DFT results

## LiClF6 (R-3, No. 148)
PET-MAD-S 1.6+D3(BJ) (machine-learned potential) results
heat of formation: -1.2 eV/atom

## In8N3As4P (P3m1, No. 156)
DFT-HSE06 results
remark: doubtful: it includes the strain energy of another functional's geometry
heat of formation: 0.0 eV/atom

## Ca4As2ClI (R-3m, No. 166)
SCAN+rVV10 results
remark: doubtful: it includes the strain energy of another functional's geometry
heat of formation: -1.8 eV/atom

## TaCr2Mo8 (C2/m)
DFT (LDA) results
remark: doubtful: it includes the strain energy of another functional's geometry
heat of formation: 0.0 eV/atom